Computed values

Compound	Case	Theory	Remark	¹¹⁵In quadrupole coupling C_Q (eQV_zz/h) [MHz]	Quadrupolar asymmetry
amorphous-phase InGaZnO4	In atom (bonded to 6 O; 2.97 Å from the defect) at interstitial H (charge -1; as a hydroxyl; nearest metals Zn at 2.5 Å, Ga at 2.6 Å, Ga at 2.6 Å, Zn at 2.7 Å and In at 3.0 Å)	r2SCAN	such values missed their lab check, which had only other elements; a learned potential made the glass; it may ionize in a larger cell; metals trap two of the electrons, and in HSE06 such forms are almost never as stable as charge +1; includes a lasting rearrangement of the glass	186	0.42